a near-interface interstitial H atom in the HfO<sub>2</sub>-on-GaN(0001) stack (1.2 Å into the GaN from interface 1, the Ga face, (0001), of GaN against HfO2, bonded to 1 N at charge +1, bonded to 1 Ga + 1 Hf at charge -1, Fermi level at the VBM of GaN, against H2 molecules) was studied in HISS (remark: one site in one model; includes a wider rearrangement of the stack; the H stays a proton, with its electrons on the stack's own atoms; not checked against measurements), where its formation energy (charge 0) equals 1.65 eV. Ir(MeCp) adsorbed on Ir(100) was studied in rev-vdW-DF2 (remark: this method missed its lab check), where its formation energy (against Ir(s), CH4(g) and H2(g)) equals 4.22 eV. adsorbed CH3CNC(CH2)CH2 on θ-CuAl2(101) with mixed Al/Cu termination was studied in rev-vdW-DF2 (remark: this method missed its lab check), where its formation energy (against CH4(g), NH3(g) and H2(g)) equals 5.32 eV. CHOH adsorbed on Rh(211) precovered with 5.6 Cl per nm² (1.07 nm² cell) was studied in rev-vdW-DF2 (remark: this method missed its lab check on clean surfaces), where its formation energy (against CH4(g), H2O(g) and H2(g)) equals 1.16 eV.